Calculated properties

Calculations on lithium- and hafnium-codoped wurtzite GaN, with 4.17% and 8.33% of cation sites occupied, respectively (zero stress, single Ga42Hf4Li2N48 SQS, monodomain state) with LDA (remark: not checked against measurements) yield an elastic stiffness C11 of 321 GPa, an elastic stiffness C12 of 132 GPa, an elastic stiffness C13 of 108 GPa, an elastic stiffness C33 of 338 GPa and an elastic stiffness C44 of 84 GPa.
With r2SCAN+rVV10, we obtain for SiCl4 adsorbed on bare 4H-SiC(11-20) (coverage 0.93 per nm², reacted: split into SiCl3 (on C and Si) and Cl (on Si), 1 Si-Cl bond opened) (remark: this method missed its lab check; other products may be lower) an energy change on reactive adsorption of the gas-phase molecule (negative if exothermic) of -3.18 eV.
With PBE0-D3(BJ)/SMD//B3LYP-D4, we obtain for the aqueous cleavage of the Si-O bond of SiF2-O in the ring SiF2O(SiH2O)4 (a cluster model of SiO2) by water (3 further explicit waters, in pure water, an alternative to the lowest path found, associative path) (remark: this method missed its lab check) an effective activation Gibbs energy at 25 °C (maximum rise above the lowest preceding minimum, reactants included) of 41.9 kJ mol⁻¹.
With r2SCAN+rVV10, we obtain for the removal of one surface atom as SiF(g) on mixed H/F-terminated Si(110), made from the one-H-per-top-Si-atom surface by replacing 9.6 H per nm² with F (1.25 nm² surface cell) (remark: not checked against measurements; an upper bound) a ΔE_rem (minimum over sites found, any ligands supplied by the surface) of 5.37 eV.
With r²SCAN, we obtain for O-site B in tetragonal barium titanate [P4mm, #99] (1b site, CN = 2 (Ti), d_avg = 2.05 Å) (remark: the perfect host is probably unstable at 0 K; this charge state isn't settled) a Q_Bader(B), q = +5 of 2.37 e, a Q_Bader(B), q = -2 of -1.15 e and a Q_Bader(B), q = -3 of -1.27 e.
With r2SCAN-D4//ωB97X-D3(BJ), we obtain for the gas-phase dissociative electron attachment e⁻ + RuO2F → RuOF + O⁻ (remark: not checked against measurements; a ground state's spin is unsure) a thermochemical threshold E_th(0 K) of 3.87 eV.
With scalar-relativistic r2SCAN, we obtain for an isolated Nb⁰–Sn⁰ atom pair (lowest state found, referenced to the free atoms) (remark: not checked against measurements) a potential energy of interaction with the atoms 1.4 Å apart of 46.86 eV, a potential energy of interaction with the atoms 1.5 Å apart of 30.87 eV, a potential energy of interaction with the atoms 1.6 Å apart of 20.12 eV, a potential energy of interaction with the atoms 1.8 Å apart of 7.862 eV, a potential energy of interaction with the atoms 2 Å apart of 1.811 eV and a potential energy of interaction with the atoms 2.2 Å apart of -0.747 eV.
With r2SCAN+rVV10, we obtain for zinc- and titanium-codoped wurtzite AlN, with 8.33% and 8.33% of cation sites occupied, respectively ((0001) layer biaxially strained by 0%, one Al40Zn4Ti4N48 quasirandom cell, no configurational averaging) (remark: not checked against measurements) an a-axis lattice parameter of 3.137 Å and a cell parameter c of 4.988 Å.